Computed values

We ran r²SCAN on CaAl2As2O7 [R32] (at 600 K) and found that its frequency at which the normalised accumulated lattice thermal conductivity for 100 nm crystallites reaches 50% is 76 cm^-1 and its frequency at which the normalised accumulated lattice thermal conductivity for 100 nm crystallites reaches 90% is 210 cm^-1.

We ran r²SCAN+rVV10 on TaOBr2Cl [C2/m, monoclinic] (at 300 K) and found that its frequency at which the normalised accumulated lattice thermal conductivity for 100 nm crystallites reaches 50% is 104 cm^-1 and its frequency at which the normalised accumulated lattice thermal conductivity for 100 nm crystallites reaches 90% is 655 cm^-1.

We ran r²SCAN on CoCu2SiS4 [I-42m, tetragonal] (at 300 K) and found that its frequency at which the normalised accumulated lattice thermal conductivity for 100 nm crystallites reaches 50% is 60 cm^-1 and its frequency at which the normalised accumulated lattice thermal conductivity for 100 nm crystallites reaches 90% is 126 cm^-1.

When TlTmS2 [R-3m] (at 300 K) is calculated with r²SCAN+rVV10, the frequency at which the normalised accumulated lattice thermal conductivity for 100 nm crystallites reaches 50% is 84 cm^-1 and the frequency at which the normalised accumulated lattice thermal conductivity for 100 nm crystallites reaches 90% is 198 cm^-1.